Computed values

When Mg and Ta co-doped wurtzite AlN (25% and 12.5% of cation sites, respectively) ((0001) film, +2% biaxial strain, one Al$_{30}$Mg$_{12}$Ta$_{6}$N$_{48}$ SQS) is calculated with LDA (remark: not checked against measurements), the static dielectric tensor component ε$_{11}$ = ε$_{22}$ at constant strain (3 ∥ c) is 9.55 and the clamped static relative permittivity along the c axis is 13.48.

We ran PBEsol on yttrium-doped wurtzite Al$_{0.67}$Sc$_{0.33}$N (8.33% of cation sites) (stress-free, Al$_{28}$Sc$_{16}$Y$_{4}$N$_{48}$ SQS supercell, one configuration) and found that its static dielectric tensor component ε$_{11}$ = ε$_{22}$ at constant strain (3 ∥ c) is 10.66 and its clamped static relative permittivity along the c axis is 15.07.

When Zn and Si co-doped wurtzite AlN (4.17% and 4.17% of cation sites, respectively) (stress-free, Al$_{44}$Zn$_{2}$Si$_{2}$N$_{48}$ SQS supercell, one configuration) is calculated with PBEsol, the static dielectric tensor component ε$_{11}$ = ε$_{22}$ at constant strain (3 ∥ c) is 8.42 and the clamped static relative permittivity along the c axis is 9.94.

When wurtzite GaN with Zn on 4.17% of the cation sites and Si on 4.17% of the cation sites (stress-free, one quasi-random Ga44Zn2Si2N48 cell) is calculated with r2SCAN (remark: not checked against measurements), the static dielectric tensor component ε$_{11}$ = ε$_{22}$ at constant strain (3 ∥ c) is 9.69 and the clamped static relative permittivity along the c axis is 10.70.

When Mg and Ti co-doped wurtzite Al$_{0.67}$Sc$_{0.33}$N (2.08% and 2.08% of cation sites, respectively) (stress-free, Al$_{30}$Sc$_{16}$TiMgN$_{48}$ SQS supercell, one configuration) is calculated with LDA, the static dielectric tensor component ε$_{11}$ = ε$_{22}$ at constant strain (3 ∥ c) is 9.97 and the clamped static relative permittivity along the c axis is 14.43.

We ran PBEsol on wurtzite GaN (stress-free) and found that its static dielectric tensor component ε$_{11}$ = ε$_{22}$ at constant strain (3 ∥ c) is 10.11 and its clamped static relative permittivity along the c axis is 11.19.

When wurtzite AlN with In on 33.3% of the cation sites ((0001) film at +2% biaxial strain, one quasi-random Al32In16N48 cell) is calculated with r2SCAN (remark: not checked against measurements), the static dielectric tensor component ε$_{11}$ = ε$_{22}$ at constant strain (3 ∥ c) is 9.61 and the clamped static relative permittivity along the c axis is 10.96.

We ran LDA on gadolinium-doped wurtzite GaN (33.3% of cation sites) ((0001) film, -3% biaxial strain, one Ga$_{32}$Gd$_{16}$N$_{48}$ SQS) (remark: not checked against measurements) and found that its static dielectric tensor component ε$_{11}$ = ε$_{22}$ at constant strain (3 ∥ c) is 12.60 and its clamped static relative permittivity along the c axis is 13.95.

We ran r2SCAN+rVV10 on lutetium-doped wurtzite AlN (8.33% of cation sites) ((0001) film, +1% biaxial strain, one Al$_{44}$Lu$_{4}$N$_{48}$ SQS) (remark: not checked against measurements) and found that its static dielectric tensor component ε$_{11}$ = ε$_{22}$ at constant strain (3 ∥ c) is 8.35 and its clamped static relative permittivity along the c axis is 10.21.

When dysprosium-doped wurtzite AlN (33.3% of cation sites) (stress-free, Al$_{32}$Dy$_{16}$N$_{48}$ SQS supercell, one configuration) is calculated with PBEsol, the static dielectric tensor component ε$_{11}$ = ε$_{22}$ at constant strain (3 ∥ c) is 10.79 and the clamped static relative permittivity along the c axis is 14.01.

When wurtzite Al0.75Sc0.25N with As on 8.33% of the anion sites (stress-free, one quasi-random Al36Sc12N44As4 cell) is calculated with LDA, the static dielectric tensor component ε$_{11}$ = ε$_{22}$ at constant strain (3 ∥ c) is 11.06 and the clamped static relative permittivity along the c axis is 16.13.

When wurtzite AlN with La on 8.33% of the cation sites, with the dopants confined to every second basal plane (stress-free, Al44La4N48 cell) is calculated with PBEsol, the static dielectric tensor component ε$_{11}$ = ε$_{22}$ at constant strain (3 ∥ c) is 10.12 and the clamped static relative permittivity along the c axis is 11.29.